Task: estimate the HSE06 result for Sr5Nb4O15 (space group P-3c1).
Answer: net magnetic moment μ 0.00 Bohr magnetons per atom

Task: estimate the r2SCAN result for AlSiCN (space group Pmc21).
Answer: net magnetic moment μ 0.00 Bohr magnetons per atom

Q: What does r2SCAN give for dugganite-type Pb3Zn3V2TeO14?
A: The net magnetic moment μ is 0.00 Bohr magnetons per atom.

Q: What does r2SCAN give for AgMgGaTe3 (space group Cc)?
A: The net magnetic moment μ is 0.00 Bohr magnetons per atom.

Task: estimate the r2SCAN result for tetragonal WSi2.
Answer: net magnetic moment μ 0.00 Bohr magnetons per atom

Q: What does r2SCAN give for KAlH4 (space group P4/mmm)?
A: The net magnetic moment μ is 0.00 Bohr magnetons per atom.

Q: What does r2SCAN give for Sc3Co8Sn (space group P3m1)?
A: The net magnetic moment μ is 0.94 Bohr magnetons per atom.

Task: estimate the PBEsol result for orthorhombic CaNbO3.
Answer: net magnetic moment μ 0.00 Bohr magnetons per atom

Q: What does r2SCAN give for MoP (space group P-6m2)?
A: The net magnetic moment μ is 0.00 Bohr magnetons per atom.

Q: What does r2SCAN give for Ag2CdSiTeS3 (space group Cm)?
A: The net magnetic moment μ is 0.00 Bohr magnetons per atom.

Q: What does PBEsol give for MnPd3Zn12 (space group P4/mmm)?
A: The net magnetic moment μ is 0.16 Bohr magnetons per atom.

Q: What does r2SCAN give for Zr5H8 (space group I4/m)?
A: The net magnetic moment μ is 0.00 Bohr magnetons per atom.

Q: What does r2SCAN give for monoclinic AgO?
A: The net magnetic moment μ is 0.00 Bohr magnetons per atom.

Q: What does PBEsol give for HfZr2Rh3 (space group P-3m1)?
A: The net magnetic moment μ is 0.00 Bohr magnetons per atom.

Task: estimate the r2SCAN result for Sr2Rh (space group Fm-3m).
Answer: net magnetic moment μ 0.00 Bohr magnetons per atom

Task: estimate the r²SCAN+rVV10 result for Na2SiP2 (space group Ibam).
Answer: net magnetic moment μ 0.00 Bohr magnetons per atom